Calculated properties

At the LDA level, ordered InGa0.5Al0.5O3 in P-6m2 shows a ΔH_f of -2.3 eV per atom.